Simulation summary

## Ag7Cu2 (space group P-1), (100) surface, 9.6 Å film
MACE-MPA-0 (machine-learned potential) results
remark: doubtful: a label or description may not fit the structure that was computed
surface energy: 0.92 J/m²

## Sc6PAs5 (space group C2/m), Se substituting for As (site 3 of 3), 1 in 20
r2SCAN results
density of states within about 0.4 eV of the Fermi level: 0.127 states/eV per atom

## VMo (110) (space group Pm-3m), 6.4 Å film
vdW-DF3-opt2 results
surface energy: 3.11 J/m²

## Sr2Pt5Ag5 (space group Pmmm), Ni_{Pt} defect (next to 5 Ag and 3 Pt), 1 in 10
r²SCAN+rVV10 results
remark: doubtful: it includes the strain energy of another functional's geometry
substitution energy: 0.93 eV

## LiF2H (space group R-3m), neutral Li vacancy, 32-atom cell, from the pure elements
PBEsol results
formation energy: 7.32 eV

## KAuCl2 (010) (space group C2/m), 14.8 Å film
PBEsol results
ionization potential: 5.98 eV

## Pb5SSe3Te (space group Cm), neutral V_{Pb} defect (next to 2 S, 3 Se and 1 Te), 30-atom cell, from the pure elements
PBEsol results
remark: doubtful
formation energy: 1.81 eV

## Hf6Sn2Ge, (10-10) film, about 13 Å thick (on the ordered crystal's own axes), with Pb for the outermost Sn
PBEsol results
density of states within about 0.2 eV of the Fermi level: 0.863 states/eV per atom

## LiOH (space group P4/nmm), neutral O vacancy, 24-atom cell
PBEsol+D3(BJ) results
calculated widest gap near the Fermi level: 4.144 eV
calculated gap between filled and empty levels: 4.144 eV

## Ba2GeBi2 (space group C2/m)
r2SCAN results
mean distance from Ge to its 3 nearest neighbours: 2.848 Å

## FeCoPtNi (space group I-4m2)
PBEsol results
density of states within about 0.2 eV of the Fermi level: 0.818 states/eV per atom
mean Fermi velocity: 3.067 10⁵ m/s
spin polarisation near the Fermi level: -52.04 %
shear modulus (Hill average): 105.4 GPa
Young's modulus (Hill average): 275.0 GPa
elastic constant C11: 317.1 GPa

## Sc4IrNiCu2 (space group R-3m), Co_{Ni} defect, 1 in 4
r2SCAN results
density of states within about 0.4 eV of the Fermi level: 0.630 states/eV per atom

## HfTi2VO8, (001) film, about 10 Å thick (on the ordered crystal's own axes)
PBEsol results
net magnetic moment: 0.08 μB per atom

## NbS (space group P-3m1)
TASK results
density of states within about 0.4 eV of the Fermi level: 0.576 states/eV per atom

## D0c Pt3Al, Ta_{Al} defect, 1 in 8
N12 results
remark: doubtful: it includes the strain energy of another functional's geometry
substitution energy: -0.05 eV

## PdSn (10-10) (space group P6_3/mmc), 10.6 Å film
optB88-vdW results
work function: 4.48 eV

## CuZnCr4S8 (space group I-4m2), neutral S_{Cr} defect, 28-atom cell, from the pure elements
HSE06 results
remark: doubtful: it includes the strain energy of another functional's geometry
formation energy: 3.99 eV

## YTi2Co2 (space group I4/mmm), Fe_{Co} defect, 1 in 10
HSE06 results
density of states within about 0.4 eV of the Fermi level: 0.656 states/eV per atom

## CaSe2O5 (space group C2/c), (001) surface, 8.0 Å film
r2SCAN results
electron affinity: 2.52 eV

## Cs2MnF5 (space group P4/mmm)
r2SCAN results
remark: not the ground state
largest spin moment on one atom: 3.440 μB

## LaPt4Zn (space group F-43m), Ag_{Pt} defect, 1 in 16
MACE-MPA-0 (machine-learned potential) results
substitution energy: 0.85 eV

## NbW2Mo3 (space group Cmmm)
PET-MAD-S 1.6 (machine-learned potential) results
lowest optical phonon at the zone centre (negative if imaginary): 133.2 cm⁻¹

## Y8FeGa2 (100) (space group C2/m), 8.5 Å film
HSE06 results
work function: 3.08 eV

## BaSrZnP2 (space group Cmc21)
sX-LDA results
calculated band gap: 0.95 eV